Calculated properties

Q: What does rVV10 give for Al substituting for Ga (next to 1 Ga and 3 S) in InGa3Se3S (space group R3m) (1 in 12)?
A: The substitution energy is -0.6 eV.

Q: What does LDA give for the (0001) surface of Ta2Nb5 (space group R-3m) (13.3 Å film)?
A: The calculated band gap is 0.0 eV.

Q: What does r2SCAN give for neutral interstitial N in Ge3Sc (space group Cmcm, orthorhombic) (32-atom simulation cell, Sc-rich chemical potentials)?
A: The defect formation energy is 0.6 eV.

Q: What does PBE0 give for TiSnSi2O8 (space group Pmmm) (remark: doubtful: it includes the strain energy of another functional's geometry)?
A: The energy of mixing from TiSiO4 and SnSiO4 in the Pmmm structure is 14.92 meV/atom.

Q: What does PBEsol give for Ta3W4 (space group I4/mmm)?
A: The elastic constant C33 is 412.0 GPa, the elastic constant C44 is 116.4 GPa, the Poisson's ratio (Hill average) is 0.304, the longitudinal speed of sound in a polycrystal is 4.830 km/s, the transverse speed of sound in a polycrystal is 2.564 km/s and the elastic Debye temperature is 335.7 K.

Task: estimate the PBEsol result for a neutral Sn interstitial in SnGe13 (space group P1) (28-atom cell) (remark: doubtful: a label or description may not fit the structure that was computed).
Answer: density of states within about 0.4 eV of the Fermi level 0.213 states/eV per atom

Task: estimate the PBEsol result for the (010) surface of double perovskite AlCa2NbO6 (5.4 Å thick film).
Answer: ionization potential 5.1 eV

Q: What does r2SCAN give for the (100) surface of CuZn8 (space group I4/mmm, tetragonal) (8.0 Å thick film)?
A: The mean distance to the nearest neighbour is 2.617 Å, the distance between the film's outermost nuclei is 6.786 Å and the shortest distance between two atoms is 2.572 Å.

Task: estimate the HSEsol result for the (001) surface of BeP2 (space group P41212, tetragonal) (12.7 Å thick film).
Answer: calculated smallest direct gap 2.292 eV

Task: estimate the r2SCAN result for a neutral Ge antisite on the Si site (site 5 of 14) in ordered Ge0.125Si0.875 (space group P1, triclinic) (32-atom simulation cell, Si-rich chemical potentials) (remark: doubtful).
Answer: defect formation energy 0.0 eV

Task: estimate the PBEsol result for the (100) surface of Ni3Pt (space group I4/mmm, tetragonal) (9.0 Å thick film).
Answer: density of states within about 0.2 eV of the Fermi level 1.626 states/eV per atom, spin polarisation near the Fermi level -68.29 % and largest spin moment on one atom 0.792 μB

Task: estimate the r2SCAN result for Br6Fr2KY (space group Fm-3m, cubic).
Answer: lattice constant a 11.79 Å

Task: estimate the PBEsol result for a neutral Co vacancy (next to 4 Al and 4 Ga) in Co3Ga2Al (space group P4/mmm) (24-atom cell).
Answer: density of states within about 0.4 eV of the Fermi level 0.542 states/eV per atom, spin polarisation near the Fermi level 2.10 %, net spin moment of the cell 0.854 μB and largest spin moment on one atom 0.194 μB

Task: estimate the mBEEF result for AlGa2InSe6 (space group C2/c, monoclinic).
Answer: hole mass (harmonic mean over directions) 0.325 m_e

Q: What does PBEsol give for Y incorporated on the Sr sublattice in La4Sr (space group I4/mmm, tetragonal) (on 1 of 5 sublattice sites)?
A: The substitution energy is 0.1 eV.

Task: estimate the HSE06 result for the (10-10) surface of La3RhAl3Sn2 (space group P-62m) (6.4 Å film).
Answer: work function 3.5 eV